Calculated properties

compound, space group, experimental value, method, result
CaF₃In, R3̄c, -, r²SCAN, density 4.07 g/cm³; cohesive energy 4.58 eV/atom
HfK₂O₆Re, Fm3̄m, -, r2SCAN+rVV10, net moment 0.00 μB per atom
AsCuTe₂, Pnma, -, r2SCAN+rVV10, net moment 0.00 μB per atom
rhombohedral GeTe, -, "electronic permittivity 35 (2e+20 carriers per cm³, p-type)", "HSE06, on the structure from r2SCAN+rVV10", electronic permittivity in HSE06 31.78